DFT results

Crystal & Symmetry & Case & Theory & Remark & Result \\
\hline
InGaZnO4 & P2/m & Li on Zn's site next to N on O's site, with its cations ordered, in its lowest form at each charge & HSE & the supercell may bias an open shell's anisotropy; not checked against measurements & change in formation energy at a hydrostatic volume change of -1.5% (charge -1, Fermi level at the valence band top) -21 meV; change in formation energy at a hydrostatic volume change of +1.5% (charge -1, Fermi level at the valence band top) 10 meV; change in formation energy at -2% biaxial strain in the (001) plane (charge -1, Fermi level at the valence band top) 107 meV; change in formation energy at +2% biaxial strain in the (001) plane (charge -1, Fermi level at the valence band top) -100 meV; change in formation energy at -1% strain under uniaxial stress along [100] (charge -1, Fermi level at the valence band top) 8 meV; change in formation energy at +1% strain under uniaxial stress along [100] (charge -1, Fermi level at the valence band top) -8 meV \\
α-cristobalite SiO2(101) with 4.9 single silanols per nm² & - & surface Si atom (bonded to 4 O; 2.3 Å below the surface's top heavy atom; one of 4 alike) & r2SCAN+rVV10 & - & shortest bond length Si-O 1.61 Å; longest bond length Si-O 1.62 Å \\
CH3CHOH adsorbed on the Ru(0001) surface with 1.9 preadsorbed EtCp ligands per nm² & - & lateral cell area: 1.59 nm² & r2SCAN+rVV10//rev-vdW-DF2 & the same calculation in rev-vdW-DF2 missed its lab check on clean surfaces; the clean surface's cell may differ in width & change in adsorption energy from the clean surface (positive if weaker) 0.23 eV \\
amorphous HfO2 film surface with an areal OH density of 6.7/nm² & - & reaction butanal → C4H7O* + H* (as an enolate), slab cell with a surface area of 1.19 nm² & rev-vdW-DF2//r2SCAN+rVV10 & r2SCAN+rVV10 missed its lab check on barriers; one patch of a glass that a learned potential made & activation barrier (from the adsorbed state) 0.85 eV; transition-state energy (relative to the separated reactants) -0.16 eV \\